FeAlO4 in P21/c, on the lattice of RuAlO4 by DFT-r2SCAN => lowest zone-centre optic mode frequency (negative when imaginary) 77.83 cm⁻¹
Ba3Al2WO9 in P-3m1 by DFT-PBEsol (remark: without LO-TO splitting) => highest-frequency Γ mode without LO–TO splitting 770 cm⁻¹
ZrSnBr<sub>8</sub> in P2 by HSE06+D3 => crystallographic density D<sub>x</sub> 4.053 g cm⁻³, average distance from each atom to its closest neighbor 2.545 angstrom, a 6.601 angstrom, b lattice parameter 8.044 angstrom, c-axis length 6.864 angstrom, conventional-cell β 107.3 deg
delafossite CuAlO2 in R-3m, +0.8% uniaxial strain along [11-20] by AM05 => calculated bandgap 1.96 eV
Heusler TiRu<sub>2</sub>Sn by PBEsol+DMFT => calculated bandgap 0.00 eV
ZrTaGa<sub>4</sub>Al<sub>6</sub> in I-42m by DFT-PBEsol => calculated bandgap 0.00 eV
GaBiS2 in P2/c by DFT-HSE06 => electronic density of states near the Fermi level (within about 0.2 eV) 0.087 states/eV per atom
BaCuP in I4<sub>1</sub>md by HISS+SOC => calculated bandgap 1.21 eV
chalcopyrite cadmium tin diarsenide in I-42d, under biaxial strain of -0.8% in the (110) plane by DFT (LDA) => strain-induced change in total energy 1.195 meV atom⁻¹, mean in-plane stress σ<sub>∥</sub> (positive = tensile) -0.886 GPa
GeGaSbSe in P3m1 by SevenNet-0+D3(BJ) (machine-learned potential) => single-crystal elastic constant C44 11.37 GPa, Hill-averaged Poisson ratio 0.359
VRuCoSi3 in R3m, at 6 GPa by DFT-PBEsol (remark: without LO-TO splitting) => highest-frequency Γ mode without LO–TO splitting 388 cm⁻¹
Sn<sub>7</sub>Se<sub>5</sub>Te<sub>2</sub> in R-3m by DFT-r2SCAN => V/N 28.6 Å³/atom
LaCu<sub>2</sub>Ga in R-3m by MACE-MPA-0 (machine-learned potential) => V/N 19.9 Å³/atom
RuCoGaGe in F-43m by DFT-r2SCAN => formation energy -0.13 eV per atom
ScAgZn<sub>2</sub> in F-43m by HISS => V/N 16.9 Å³/atom
PtAg<sub>3</sub> in Pm-3m by DFT-PBEsol => formation energy 0.01 eV per atom
NaLuO<sub>2</sub> in P6<sub>3</sub>/mmc by DFT-PBEsol => formation energy -2.83 eV per atom
Gd<sub>3</sub>RhZn<sub>2</sub> in P4/mmm by DFT-HSE06 => lowest zone-centre optic mode frequency (negative when imaginary) 44.94 cm⁻¹
Mo2WB6 in R-3m by WC (remark: doubtful: it includes the strain energy of another functional's geometry) => E<sub>mix</sub> (ref. MoB<sub>2</sub> and WB<sub>2</sub>, both P6/mmm) -13.09 meV atom⁻¹
NbAs (niobium monoarsenide) in I4<sub>1</sub>md, [100]–[001] shear strain: +5.4% by rev-vdW-DF2 => lowest zone-centre optic mode frequency (negative when imaginary) 144.5 cm⁻¹
Cd2Zn3Se2Te3 in R3m by DFT-r2SCAN => lowest zone-centre optic mode frequency (negative when imaginary) 22.94 cm⁻¹, directionally averaged lattice thermal conductivity κ<sub>L</sub> at 300 K 3.365 W/(m·K), κ<sub>lat</sub> ⊥ c at 300 K 3.811 W/(m·K), directionally averaged lattice thermal conductivity at 300 K without isotope scattering 3.420 W/(m·K)
Ga4AlP3As2 in R3m by DFT-PBEsol => V/N 21.2 Å³/atom
CTe2 in Pa-3 by PET-OMat-S+D3(BJ) (machine-learned potential) => V/N 33.7 Å³/atom
Mo in Pm-3n by DFT-r2SCAN => calculated bandgap 0.00 eV; vs experiment: Mo (phase not stated): band gap 0 eV (a metal, no gap)